First-principles data

Crystal; Case; Method; Remark; Reverse activation barrier from the separately adsorbed products [eV]
the reaction H2* → 2 H* on Mo(110) precovered with 10.7 O per nm²; 1.12 nm² cell; RPBE//rev-vdW-DF2; "the layer rearranges into a lower form than its reference; the layer has a lower arrangement that the search missed"; 0.81
reaction chd* → cyclo[CH2CHCHCHCHCH]* + H* on Ru(0001) precovered with 9.8 O per nm²; 1.02 nm² cell, chd: 1,3-cyclohexadiene; r2SCAN+rVV10//rev-vdW-DF2; "the same calculation in rev-vdW-DF2 missed its lab check on clean surfaces' barriers; an adsorbed state may be short-lived"; 0.64
dissociation of adsorbed N2 into 2 adsorbed N atoms on Rh(111) at an O precoverage of 9.9 nm⁻²; supercell area of 1.01 nm²; rev-vdW-DF2; "this method missed its lab check on clean surfaces' barriers; the layer rearranges into a higher form than its reference, and a lower one may exist; the barrier may be too high, as the path starts above the reactants' lowest state; the search may have missed a lower arrangement of the layer"; 1.35